Calculated properties

At the rev-vdW-DF2 level, MoO$_{2}$Cl$_{2}$* dissociation to MoOCl$_{2}$* + O* on NH/Mo(110) with 7.1 NH species/nm² (1.12 nm² of surface per periodic cell) (remark: this method missed its lab check on clean surfaces' barriers; the layer has a lower arrangement that the search missed; the layer rearranges into a higher form than its reference, and a lower one may exist; the search may have missed a lower arrangement of the layer) shows an energy of the transition state relative to the gas-phase reactant of -3.96 eV and an energy of the transition state less that on the clean surface, both relative to the gas of 0.74 eV.